DFT results

We ran r²SCAN shifted to the HSE06 gap on beta-Er₂O₇Si₂ and found that its index of refraction at 589 nm for light polarized 3° from the c-axis is 1.69, its index of refraction for b-polarized light (589 nm) is 1.73 and its n(589 nm) nearly ⊥ bc is 1.74.
When orthorhombic AlSe₃Y (space group Cmc2₁) is calculated with r²SCAN+rVV10 shifted to the HSE06 gap, the refractive index for 589 nm light polarised parallel to the a-axis is 2.58, the index of refraction for b-polarized light (589 nm) is 2.47 and the refractive index along the c axis at 589 nm is 2.59.